At the DD-PBE0 on HSE06 geometries level, a defect pair of an Y dopant on an Al site and an Al vacancy in AlN (charge 0, spin 3/2, about Cs symmetry, nucleus: Al with 4 N at 1.87 to 1.89 Å, 1.89 Å from the atom with the most spin, mean of 2 alike) shows a ²⁷Al nuclear quadrupole coupling constant (NQCC) of 4.08 MHz and a spin density integrated over the atom's Voronoi cell of 0.003 electrons.